Q: What does DFT (PBEsol) give for RhAlH₆ (space group R-3m)?
A: The softest optical mode frequency at q = 0 (negative if unstable) is -1044 cm⁻¹.

Task: estimate the MACE-MPA-0 (machine-learned potential) result for ordered TiFeCoAl₀.₅Ga₀.₅ (space group P-4m2).
Answer: softest optical mode frequency at q = 0 (negative if unstable) 174.6 cm⁻¹